Computed values

At the vdW-DF-cx level, CaMgSe2 in P4/mmm shows a lowest zone-center optical phonon frequency (negative if imaginary) of 74.43 cm-1.